formula; space group; case; method; remark; vertical emission energy for radiative capture of an electron by the defect in charge state 0 [eV]; vertical photoionization energy for electron emission from charge state -1 [eV]
monoclinic hafnium oxide; P2₁/c; arsenic at the oxygen position, on the O site with 3 Hf neighbours at a mean 2.08 Å, net spin 1 μB at charge 0 and 0 μB at charge -1; HISS; "one charge is never the lowest (negative U); such values missed their lab check"; 1.49; 3.48